Calculated properties

hexagonal IrCo₆Pt (P6̄m2, #187)
functional: LDA
magnetic moment: 1.2 μB per atom

hexagonal Mn₄NiC₂As (P6̄m2, #187), (112̄0)-plane biaxial strain: +0.8%
functional: PBEsol
magnetic moment: 1.0 μB per atom